Calculated properties

monoclinic aluminum niobate (C2/m) was studied in a fit to the RPA's screening (on r2SCAN's bands), where its inverse range of the screening equals 1.40 Å⁻¹.
orthorhombic cesium tribromide (Pnma) was studied in a fit to the RPA's screening (on r2SCAN's bands), where its inverse range of the screening equals 1.13 Å⁻¹.
tetragonal Ga2SiTe (I-42d) was studied in a fit to the RPA's screening (on r2SCAN's bands), where its inverse range of the screening equals 1.17 Å⁻¹.
ilmenite sodium niobate was studied in a fit to the RPA's screening (on r2SCAN's bands), where its inverse range of the screening equals 1.36 Å⁻¹.
Within a fit to the RPA's screening (on r2SCAN's bands), monoclinic Cd2UO5 (C2/c) is found to have an inverse range of the screening of 1.39 Å⁻¹.
Within a fit to the RPA's screening (on r2SCAN's bands), orthorhombic titanium disulfide (Pnma) is found to have an inverse range of the screening of 1.40 Å⁻¹.
orthorhombic Hg2ZnS3 (Imm2) was studied in a fit to the RPA's screening (on r2SCAN's bands), where its inverse range of the screening equals 1.23 Å⁻¹.
Within a fit to the RPA's screening (on r2SCAN's bands), orthorhombic Si2Se (Cmcm) is found to have an inverse range of the screening of 1.19 Å⁻¹.